Q: What does rev-vdW-DF2 give for Al(acac)* on Pt(111) (acac: acetylacetonate)?
A: The minimum adsorbate–surface Al–Pt distance is 2.41 Å, the maximum C-C bond length within the adsorbate is 1.49 Å, the length of the longest Al-O bond within the adsorbed species is 1.82 Å and the C–O bond length in the adsorbate is 1.30 Å.